Computed values

When gaseous Mg(NH2)2⁺ (doublet, cation of: diamidomagnesium) is calculated with ωB97X-D3(BJ), the shortest Mg–N bond length (central atom to ligand) is 1.844 angstrom, the center-to-ligand d_max(Mg–N) is 2.094 angstrom and the ∠N–Mg–N is 180 degrees.